Simulation summary

Crystal, Symmetry, System, Method, Result
α-SnO, "P4/nmm, no. 129", "+2% biaxial strain parallel to (001), zero out-of-plane strain", r²SCAN+D3(BJ), mean distance to the nearest neighbour 2.242 Å; shortest distance from O to its first shell of neighbours 2.242 Å; longest distance from O to its first shell of neighbours 2.242 Å
Nb₅S₈, -, "freestanding sheet, in-plane εxx = εyy = +0.8%", DFT-PBE, mean distance to the nearest neighbour 2.480 Å; height between the outermost atoms 9.556 Å; shortest distance from Nb to its first shell of neighbours 2.460 Å; longest distance from Nb to its first shell of neighbours 2.538 Å